gaseous CHCl2Br⁺, doublet, cation of: bromodichloromethane | ωB97X-D3(BJ) | zero-point energy: 0.527 eV | lowest harmonic wavenumber: 205 cm-1 | highest harmonic wavenumber: 3204 cm-1
gaseous FeOF⁺, quintet, cation of: fluorooxoiron | ωB97X-D3(BJ) (remark: a ground state's spin is unsure) | zero-point energy: 0.122 eV